With DFT-PBE, we obtain for trigonal lithium hexafluorostannate (Li2SnF6) in P-31m, trigonal (remark: without LO-TO splitting) a top optical phonon of 531 cm-1.

Calculations on orthorhombic HgGeSe2 in Pmn2_1, orthorhombic (-2.4% biaxial strain parallel to (001)) with PET-MAD-S 1.6+D3(BJ) (machine-learned potential) (remark: doubtful: it relaxed to a cell whose proportions differ from the given one's by over 8%) yield an energy relative to the unstrained cell of 4.911 meV/atom and a mean in-plane stress, positive in tension of -1.365 GPa.

With revPBE, we obtain for a nanosheet of NbMoSe4 a density of states within about 0.2 eV of the Fermi level of 0.621 states/eV per atom.

With DFT-r2SCAN, we obtain for trigonal WRe3Se5Te3 in P3m1, trigonal (remark: doubtful: it includes the strain energy of another functional's geometry) an energy of formation of -0.08 eV/atom.